DFT results

## Fe4Sr4O11 (space group Cmmm), F_O center (site 1 of 3), 1 out of 22
r2SCAN results
remark: not the ground state
lattice constant a: 7.645 Å
lattice constant b: 10.96 Å
lattice constant c: 5.467 Å
mean distance from the doped site to its 2 nearest neighbours: 2.163 Å
change in volume per atom: -0.002 %

## KPbF2Br (space group Cmcm), (100) surface, 8.9 Å film
N12-SX results
theoretical smallest direct gap: 5.060 eV